DFT results

silicon-alloyed rutile TiO2 containing 1 Si in place of Ti per 8 formula units, coherent epitaxial (101) film on IrO2 substrate, space group P-1, parent rutile axes by DFT-LDA (remark: not checked against measurements) -> lattice constant a 4.573 Å, b lattice parameter 4.440 Å, lattice constant c 2.897 Å, formula-unit volume 29.41 Å3, maximum deviation from 90° of the angles between lattice vectors 0.5 degrees
(Be, Si)-codoped w-AlN with Be on 25% and Si on 25% of cation sites, fully relaxed, single Al24Be12Si12N48 SQS by r²SCAN (remark: not checked against measurements) -> a 3.004 Å, c 4.832 Å
polar orthorhombic (Pca21) Hf0.5Zr0.5O2 with Er on 6.25% of the cation sites and compensating vacancies on 1.56% of the O sites, (001) thin film under 0% biaxial strain, one quasirandom Hf15Zr15Er2O63 supercell by r2SCAN+rVV10 (remark: not checked against measurements) -> a 5.261 Å, unit-cell parameter b 5.054 Å, c 5.090 Å
(Zn, Si)-codoped w-AlN with Zn on 16.7% and Si on 16.7% of cation sites, (0001) thin film under -1% biaxial strain, one quasirandom Al32Zn8Si8N48 supercell by r²SCAN (remark: not checked against measurements) -> a 3.072 Å, c 5.032 Å
polar orthorhombic Hf0.5Zr0.5O2 (space group Pca2_1) with 6.25% of the cations replaced by La and 6.25% by Ta, (001) thin film under -2% biaxial strain, one quasirandom Hf14Zr14La2Ta2O64 supercell by r²SCAN (remark: not checked against measurements) -> a 5.185 Å, unit-cell parameter b 4.987 Å, c 5.184 Å
wurtzite GaN with Sc on 25% of the cation sites, (0001) film at -2% biaxial strain, one quasi-random Ga36Sc12N48 cell by r²SCAN (remark: not checked against measurements) -> a 3.208 Å, c 5.294 Å
wurtzite Al0.75Sc0.25N with Y on 8.33% of the cation sites, (0001) film at 0% biaxial strain, one quasi-random Al32Sc12Y4N48 cell by r²SCAN (remark: not checked against measurements) -> a 3.287 Å, c 5.047 Å
rock salt AlN with Ga on 8.33% of the cation sites, stress-free, one quasi-random Al44Ga4N48 cell by r²SCAN -> a 4.055 Å
wurtzite GaN with Ca on 16.7% of the cation sites and Ge on 16.7% of the cation sites, stress-free, one quasi-random Ga32Ca8Ge8N48 cell by r2SCAN+rVV10 (remark: not checked against measurements) -> a 3.267 Å, c 5.264 Å
La-doped wurtzite Al0.67Sc0.33N with La on 16.7% of cation sites, fully relaxed, single Al24Sc16La8N48 SQS by r²SCAN (remark: not checked against measurements) -> a 3.423 Å, c 5.174 Å
S-doped wurtzite Zn0.67Mg0.33O (4.17% anion substitution), fully relaxed, single Zn32Mg16O46S2 SQS by r2SCAN+rVV10 (remark: not checked against measurements) -> a 3.262 Å, c 5.194 Å
polar orthorhombic (Pca21) ZrO2 with La on 6.25% of the cation sites and compensating vacancies on 1.56% of the O sites, (111) thin film under +1% biaxial strain, one quasirandom Zr30La2O63 supercell by DFT-LDA (remark: not checked against measurements) -> a 5.256 Å, unit-cell parameter b 5.061 Å, c 5.095 Å
(Li, Si)-codoped w-AlN with Li on 8.33% and Si on 16.7% of cation sites, fully relaxed, single Al36Si8Li4N48 SQS by HSE (remark: not checked against measurements) -> a 3.083 Å, c 4.943 Å
wurtzite polymorph of Zn0.67Mg0.33O missing 2.08% of its lattice oxygen with the resulting vacancies uncompensated, fully relaxed, single Zn32Mg16O47 SQS by r²SCAN (remark: not checked against measurements) -> a 3.237 Å, c 5.157 Å
polar orthorhombic (Pca21) ZrO2 with Sn on 3.12% of the cation sites and uncompensated vacancies on 3.12% of the O sites, stress-free, one quasi-random Zr31SnO62 cell by r²SCAN (remark: not checked against measurements) -> a 5.298 Å, unit-cell parameter b 5.068 Å, c 5.105 Å
(Mg, Hf) co-doped layered hexagonal GaN with 16.7% Mg and 16.7% Hf on the cation sites, layers held flat, fully relaxed, single Ga32Mg8Hf8N48 SQS by DFT-LDA (remark: not checked against measurements) -> a 3.404 Å, c 4.531 Å